Simulation summary

Q: What does LDA give for SnSTe (P63mc, No. 186) (keeping the WSTe lattice)?
A: The electronic DOS in a window of about ±0.2 eV centered on the Fermi energy is 0.584 states/eV per atom.

Task: estimate the PBEsol result for ordered Hf0.5Ti0.5Si2 (Amm2, No. 38).
Answer: electronic DOS in a window of about ±0.2 eV centered on the Fermi energy 0.232 states/eV per atom

Task: estimate the MS2 result for BaNiS2 (P4/nmm) (+2% uniaxial strain along [110]) (remark: doubtful).
Answer: electronic DOS in a window of about ±0.2 eV centered on the Fermi energy 0.337 states/eV per atom

Q: What does PBEsol give for AuSbS2 (R-3m, No. 166)?
A: The electronic DOS in a window of about ±0.2 eV centered on the Fermi energy is 0.301 states/eV per atom and the mean carrier speed at the Fermi energy is 7.349 10⁵ m/s.

Q: What does PBEsol give for HfTa2C3 (Immm, No. 71) (+0.75% biaxial strain parallel to (001))?
A: The electronic DOS in a window of about ±0.2 eV centered on the Fermi energy is 0.273 states/eV per atom, the total energy per atom referenced to zero strain is 2.643 meV per atom and the mean biaxial stress (tension positive) is 4.947 GPa.

Q: What does RPBE give for a sheet of TiSeTe (on the lattice of MoSeTe)?
A: The electronic DOS in a window of about ±0.2 eV centered on the Fermi energy is 0.718 states/eV per atom.

Q: What does PBEsol give for CoCuAl2 (P2/m)?
A: The electronic DOS in a window of about ±0.2 eV centered on the Fermi energy is 0.555 states/eV per atom and the mean carrier speed at the Fermi energy is 4.221 10⁵ m/s.

Task: estimate the r2SCAN+D4 result for η2-AlCu (C2/m, No. 12).
Answer: electronic DOS in a window of about ±0.2 eV centered on the Fermi energy 0.192 states/eV per atom